Calculated properties

Crystal  Space group  System  Functional  Result
ZrRh6Ge4  P-6m2  Sn substituting for Ge (6-fold site), 25% Sn  DFT-r2SCAN  density of states N(E) averaged over approximately EF ± 0.4 eV 0.443 states/eV per atom
Cu2Pd4AuSn  Amm2  -  DFT-HSE06  atomic volume 15.2 Å³/atom